Calculated properties

| Compound | Symmetry | System | Method | Remark | Result |
|---|---|---|---|---|---|
| Sc-Ni-Cd compound ScNi4Cd | F-43m | - | WC | - | mean density of states in a window of roughly ±0.2 eV centred on EF 0.713 states/eV per atom |
| potassium hexafluorostannate | P-31m | - | SG4 | - | average volume per atom 18.3 A^3/atom |
| Ba3SrTa2O9 | P-3m1 | -1% biaxial strain in the (0001) plane | GGA-PBEsol | without LO-TO splitting | highest phonon wavenumber at q = 0 (without LO–TO splitting) 833 cm-1 |
| ordered Hf0.5Ti0.5SiC2 | P3m1 | - | MS0 | - | ΔHf -0.03 eV atom⁻¹ |